formula & space group & system & theory & Co local moment for q = 0 (PAW sphere) [Bohr magnetons] & Co local moment for q = -1 (PAW sphere) [Bohr magnetons] & Co local moment for q = -2 (PAW sphere) [Bohr magnetons] \\
\hline
Al₇BN₈ & Cm & cobalt atom occupying a boron lattice site, alloy with an ordered atomic arrangement & DFT (r2SCAN) & 2.85 & 2.51 & 1.89 \\